Simulation summary

According to DFT (r2SCAN), substitutional Pd on the Mg site in ordered Mg0.125Zn0.875Se (space group F-43m) (ordered alloy) (remark: this charge state isn't settled) has a Bader charge of the Pd atom (defect charge +1) of 0.35 e.